First-principles data

compound	symmetry	theory	volume per atom [Å^3/atom]
rhombohedral Ga2In3P2As3	R3m	PBEsol	24.9